DFT results

hydroxylated bixbyite In2O3(111), with 3.4 bridging OH per nm², etch step HCl(g) → Cl (on 1 In) + H (on 1 O) (HCl splitting its H-Cl bond, starting over In and O), 1.78 nm² slab model
functional: rev-vdW-DF2//r2SCAN+rVV10
remark: not checked against measurements
reaction energy ΔE_r (product relative to isolated reactants): -1.68 eV

clean (111) surface of platinum, reaction butanal → C4H7O* + H* (by C-H scission), slab cell with a surface area of 1.07 nm²
functional: rev-vdW-DF2//r2SCAN+rVV10
remark: not checked against measurements; its electronic state is in doubt
final-state energy with products adsorbed, relative to reactants at infinite separation: -1.45 eV

clean (111) surface of copper, reaction C6H4N3* + H2 → benzotriazole + H* at a full inhibitor layer of benzotriazole (bound by benzotriazole → C6H4N3* + ½ H2; 4.7 per nm²), slab cell with a surface area of 1.48 nm²
functional: rev-vdW-DF2//r2SCAN+rVV10
remark: r2SCAN+rVV10 missed its lab check on layers' densities and losses; other bonds change too
ΔE, separated reactants → separated products: 0.77 eV
desorption energy of the gaseous by-product: 1.15 eV

Mo(CH3)Cl* dissociation into MoCl* and CH3* on Mo(110)
functional: rev-vdW-DF2
remark: this method puts whole depositions too far uphill
reaction energy with each species adsorbed separately: 0.09 eV

elementary step CH3C(CH2)CH3* + * → CH3C(CH2)CH2* + H* on Ru(10-15)
functional: optB88-vdW//rev-vdW-DF2
remark: not checked against measurements
reaction energy with each species adsorbed separately: -0.54 eV

the reaction SiCH2CHCH2* → CH2CHCH2* + Si* on Si-terminated NiSi2(111)
functional: RPBE//rev-vdW-DF2
remark: not checked against measurements
reaction energy with each species adsorbed separately: -0.12 eV

the reaction NH3* + Br* → NH2* + HBr* on Si-terminated ZrSi2(021) (axes c < a < b)
functional: RPBE//rev-vdW-DF2
remark: not checked against measurements
reaction energy with each species adsorbed separately: 0.97 eV

otherwise clean Si(001) 2×1 surface with one P atom in the nearest equivalent outermost-layer site not bonded to the site, reaction SiH2Cl* → SiH2* + Cl* (decomposition of an adsorbed fragment; the group's Cl moves to a surface Si atom that is three or more bonds from its site, and its Si atom bonds to a surface Si atom that is two bonds from its site) at the two atoms of one dimer (Si-SiH2Cl and Si-Cl), lateral cell area of 2.36 nm²
functional: rev-vdW-DF2//r2SCAN+rVV10
remark: not checked against measurements
ΔE_rxn, product at the best site found: -0.82 eV

glassy HfAl2O5, reaction Hf-O + HF → Hf-F + H-O of one molecule with one Hf-O bond, for one representative 2.12 Å Hf–O bond, attacked Hf coordinated by 8 O, leaving O by 3 Hf, at 90° and 95° to the breaking bond
functional: rev-vdW-DF2 on r2SCAN+rVV10 geometries
remark: the same calculation in r2SCAN+rVV10 missed its lab check on reaction energies; a learned potential made the glass; other bonds change too; the search is unsure in glasses with a metal; the molecule falls apart with no barrier
reaction energy relative to the gas-phase molecule and the pristine glass (negative = exothermic): -0.10 eV

Cu2O(100) surface bearing 5.6 bridging OH groups per nm², representing the native oxide of copper, reaction TiCl4 → TiCl3* + Cl* (with one of the surface's OH pulled off it and onto the Ti, so that the unit has no bond to the surface), slab cell with a surface area of 1.43 nm²
functional: r2SCAN+rVV10
remark: not checked against measurements; a product has no bond to the surface, and might desorb
final-state energy with products adsorbed, relative to reactants at infinite separation: -1.66 eV

amorphous HfO2, reaction Hf-O + H2 → Hf-H + H-O of one molecule with one Hf-O bond, at one 2.35 Å bond picked for a low transition state, with the attacked Hf bonded to 6 O, and the leaving O to 3 Hf at angles of 101° and 139° to the bond
functional: r2SCAN+rVV10
remark: this method missed its lab check on reaction energies; a learned potential made the glass; other bonds change too; the search is unsure in glasses with a metal
reaction energy relative to the gas-phase molecule and the pristine glass (negative = exothermic): 0.39 eV

elementary reaction N2H4* + Br* → NH2NH* + HBr* on ε-TaN(10-11) with N termination
functional: RPBE//rev-vdW-DF2
remark: not checked against measurements
reaction energy with each species adsorbed separately: 1.36 eV

the reaction CO2* → CO* + O* on Ir(111) precovered with 5.8 O per nm², 1.03 nm² cell
functional: r2SCAN+rVV10//rev-vdW-DF2
remark: not checked against measurements
reaction energy with each species adsorbed separately: -0.45 eV

(110) facet of MgF2, ligand transfer F* + SiHCl(CH3)2 → Cl* + SiHF(CH3)2, which hands Cl to a top Mg atom (originally bonded to 5 F), A = 1.58 nm² per surface cell
functional: RPBE//r2SCAN+rVV10
remark: not checked against measurements; the ligand ends on another atom
E_rxn, isolated reactants to isolated products: 0.20 eV
product desorption energy: -0.29 eV

CH3CH2C* → CH3CHC* + H* on the Mo/Si-terminated (110) surface of tetragonal MoSi2
functional: optB88-vdW//rev-vdW-DF2
remark: not checked against measurements
reaction energy with each species adsorbed separately: 0.35 eV

amorphous Si3N4 surface with 4.3 NH2 nm⁻² and 4.3 NH nm⁻², reaction RuCpEt(CO)2 → Ru(C5H5)Et(CO)* + CO (RuCpEt(CO)2 = dicarbonyl(cyclopentadienyl)(ethyl)ruthenium) at a full inhibitor layer of acetylacetone (enol) (bound by Hacac + NH2* → C5H7O2* + NH3; 3.4 per nm²), less one molecule per cell,, slab cell with a surface area of 1.16 nm²
functional: ωB97M-V//r2SCAN+rVV10
remark: not checked against measurements; its edge-sharing tetrahedra may be unusually reactive; one patch of a glass that a learned potential made; the slab has a lower form
final-state energy with products adsorbed, relative to reactants at infinite separation: 1.55 eV
ΔE, separated reactants → separated products: 1.62 eV